Computed values

transition-state theory on optB88-vdW//r2SCAN+rVV10 run on Ru(0001) (clean surface), reaction HfCl4 → HfCl3* + Cl* at a full inhibitor layer of ethanethiol (bound by EtSH → C2H5S* + ½ H2; 6.3 per nm²), 10 Pa gas pressure, 1.57 nm² cell (remark: not checked against measurements; a higher saddle may lie on the way; from a constrained structure, not a true saddle; the inhibitors move aside, over an unknown barrier; with estimated vibrations) finished: log10(net TOF / s⁻¹) at 150 °C, without competing reactions = -34.0, log10(net TOF / s⁻¹) at 250 °C, without competing reactions = -27.6, log10(net TOF / s⁻¹) at 350 °C, without competing reactions = -23.6
transition-state theory on ωB97M-V//r2SCAN+rVV10 run on amorphous Si₃N₄ surface with 4.3 NH₂ nm⁻² and 4.3 NH nm⁻², reaction [C5H7O2]* + Hf(MeCp)2Me2 → Me* + [C5H7O2]Hf(MeCp)2Me (Hf(MeCp)2Me2 = dimethylbis(methylcyclopentadienyl)hafnium) at a full inhibitor layer of acetylacetone (enol) (bound by Hacac + NH2* → C5H7O2* + NH3; 3.4 per nm²), 10 Pa gas pressure, 1.16 nm² cell (remark: not checked against measurements; from a constrained structure, not a true saddle; its edge-sharing tetrahedra may be unusually reactive; one patch of a glass that a learned potential made; the final products' energy is unknown; the slab has a lower form; with estimated vibrations) finished: log10(net TOF / s⁻¹) at 150 °C, without competing reactions = -44.6, log10(net TOF / s⁻¹) at 250 °C, without competing reactions = -36.7, log10(net TOF / s⁻¹) at 350 °C, without competing reactions = -31.3
transition-state theory on r2SCAN+rVV10 run on W(110) (clean surface), reaction MoO2Cl2 → MoO2Cl* + Cl* at a full inhibitor layer of butanal (bound by butanal → C4H7O* + ½ H2; 4.0 per nm²), 10 Pa gas pressure, 1.48 nm² cell (remark: not checked against measurements; the product can fall back, so it assumes a further step that takes 1 s; with estimated vibrations) finished: log10(net TOF / s⁻¹) at 250 °C, without competing reactions = -2.3, log10(net TOF / s⁻¹) at 400 °C, without competing reactions = -4.4, log10(net TOF / s⁻¹) at 550 °C, without competing reactions = -6.1
transition-state theory on ωB97M-V//r2SCAN+rVV10 run on amorphous SiO2 with 4.1 OH per nm², reaction Mo(PhEt)2 → Mo(PhEt)* + PhEt (Mo(PhEt)2 = bis(ethylbenzene)molybdenum), 1.45 nm² cell, gas at 10 Pa (remark: r2SCAN+rVV10 missed its lab check on sticking probabilities; a lower path may exist; from a constrained structure, not a true saddle; one patch of a glass that a learned potential made; the slab has a lower form; with estimated vibrations) finished: log10(net TOF / s⁻¹) at 150 °C, without competing reactions = -20.2, log10(net TOF / s⁻¹) at 250 °C, without competing reactions = -16.5, log10(net TOF / s⁻¹) at 350 °C, without competing reactions = -14.2, log10(net TOF / s⁻¹) at 450 °C, without competing reactions = -12.6
transition-state theory on r2SCAN+rVV10 run on a-HfO₂ slab with 6.7 surface OH per nm², reaction O-H* + Hf(MeCp)2Me(OMe) → O-Hf(MeCp)2(OMe)* + CH4 (Hf(MeCp)2Me(OMe) = methoxo(methyl)bis(methylcyclopentadienyl)hafnium) at a full inhibitor layer of butanethiol (bound by BuSH + OH* → C4H9S* + H2O; 3.3 per nm²), less one molecule per cell,, 10 Pa gas pressure, 1.19 nm² cell (remark: not checked against measurements; one patch of a glass that a learned potential made; with estimated vibrations) finished: log10(net TOF / s⁻¹) at 150 °C, without competing reactions = -0.9, log10(net TOF / s⁻¹) at 250 °C, without competing reactions = -1.8, log10(net TOF / s⁻¹) at 350 °C, without competing reactions = -2.4
transition-state theory on optB88-vdW//r2SCAN+rVV10 run on amorphous Al2O3 with 7.2 OH per nm², reaction O-H* + Hf(NMe2)4 → O-Hf(NMe2)3* + HNMe2 (Hf(NMe2)4 = tetrakis(dimethylamido)hafnium) at a full inhibitor layer of acetylacetone (enol) (bound by Hacac + OH* → C5H7O2* + H2O; 3.6 per nm²), 1.11 nm² cell, gas at 10 Pa (remark: not checked against measurements; from a constrained structure, not a true saddle; one patch of a glass that a learned potential made; the slab has a lower form; with estimated vibrations) finished: log10(net TOF / s⁻¹) at 150 °C, without competing reactions = -16.4, log10(net TOF / s⁻¹) at 250 °C, without competing reactions = -14.3, log10(net TOF / s⁻¹) at 350 °C, without competing reactions = -12.8
transition-state theory on ωB97M-V//r2SCAN+rVV10 run on a-TiO₂ slab with 4.1 surface OH per nm², reaction O-H* + TiCl4 → O-TiCl3* + HCl at a full inhibitor layer of acetic acid (bound by AcOH + OH* → C2H3O2* + H2O; 4.1 per nm²), less one molecule per cell,, 10 Pa gas pressure, 1.46 nm² cell (remark: not checked against measurements; one patch of a glass that a learned potential made; with estimated vibrations) finished: log10(net TOF / s⁻¹) at 150 °C, without competing reactions = 4.0, log10(net TOF / s⁻¹) at 250 °C, without competing reactions = 3.3, log10(net TOF / s⁻¹) at 350 °C, without competing reactions = 2.7
transition-state theory on optB88-vdW//r2SCAN+rVV10 run on hydroxylated monoclinic ZrO2(-111), with 4.5 bridging OH per nm², reaction C6H6N* + H2O → aniline + OH* at a full inhibitor layer of aniline (bound by aniline + OH* → C6H6N* + H2O; 2.3 per nm²), 1.33 nm² cell, gas at 10 Pa (remark: r2SCAN+rVV10 missed its lab check on layers' densities and losses) finished: log10(net TOF / s⁻¹) at 150 °C, without competing reactions = 0.3, log10(net TOF / s⁻¹) at 250 °C, without competing reactions = 3.6, log10(net TOF / s⁻¹) at 350 °C, without competing reactions = 4.1, log10(net TOF / s⁻¹) at 450 °C, without competing reactions = 4.1
transition-state theory on r2SCAN+rVV10 run on Cu₂O(100) with 5.6 bridging OH per 100 Å² (model for the native oxide on copper), reaction Hf(NMe2)4 → Hf(NMe2)3* + NMe2* (Hf(NMe2)4 = tetrakis(dimethylamido)hafnium) at a full inhibitor layer of aniline (bound by aniline + OH* → C6H6N* + H2O; 4.2 per nm²), less one molecule per cell,, 10 Pa gas pressure, 1.43 nm² cell (remark: not checked against measurements; a product has no bond to the surface, and might desorb; a surface atom is drawn up, over an unknown barrier; from a constrained structure, not a true saddle; the product can fall back, so it assumes a further step that takes 1 s; the top may be a constrained point on the way into the layer; with estimated vibrations) finished: log10(net TOF / s⁻¹) at 150 °C, without competing reactions = -20.6, log10(net TOF / s⁻¹) at 250 °C, without competing reactions = -17.9, log10(net TOF / s⁻¹) at 350 °C, without competing reactions = -16.8
transition-state theory on rev-vdW-DF2//r2SCAN+rVV10 run on Cu(111) (clean surface), reaction Ru(tmm)(CO)3 → Ru(CO)3* + tmm* (Ru(tmm)(CO)3 = tricarbonyl(trimethylenemethane)ruthenium) at a full inhibitor layer of 1-octanethiol (bound by OctSH → C8H17S* + ½ H2; 6.1 per nm²), 10 Pa gas pressure, 1.48 nm² cell (remark: not checked against measurements; from a constrained structure, not a true saddle; the final products' energy is unknown; the inhibitors move aside, over an unknown barrier; with estimated vibrations) finished: log10(net TOF / s⁻¹) at 150 °C, without competing reactions = -103.3, log10(net TOF / s⁻¹) at 250 °C, without competing reactions = -83.6, log10(net TOF / s⁻¹) at 350 °C, without competing reactions = -70.3
transition-state theory on rev-vdW-DF2//r2SCAN+rVV10 run on bare Mo(110), reaction [C5H7O2]* + Mo(C6H6)2 → [C5H7O2]Mo(C6H6)* + C6H6 at a full inhibitor layer of acetylacetone (enol) (bound by Hacac → C5H7O2* + ½ H2; 3.3 per nm²), 1.54 nm² cell, gas at 10 Pa (remark: not checked against measurements; a structure isn't fully relaxed; from a constrained structure, not a true saddle; the separated products may be too high; the true top may be higher; with estimated vibrations) finished: log10(net TOF / s⁻¹) at 150 °C, without competing reactions = -19.5, log10(net TOF / s⁻¹) at 250 °C, without competing reactions = -15.2, log10(net TOF / s⁻¹) at 350 °C, without competing reactions = -12.3
transition-state theory on rev-vdW-DF2//r2SCAN+rVV10 run on a-Ta₂O₅ slab with 4.7 surface OH per nm², reaction [C4H9S]* + MoO2Cl2 → Cl* + [C4H9S]MoO2Cl at a full inhibitor layer of butanethiol (bound by BuSH + OH* → C4H9S* + H2O; 3.1 per nm²), less one molecule per cell,, 10 Pa gas pressure, 1.27 nm² cell (remark: not checked against measurements; one patch of a glass that a learned potential made; the slab has a lower form; with estimated vibrations) finished: log10(net TOF / s⁻¹) at 250 °C, without competing reactions = 2.8, log10(net TOF / s⁻¹) at 400 °C, without competing reactions = 2.0, log10(net TOF / s⁻¹) at 550 °C, without competing reactions = 1.5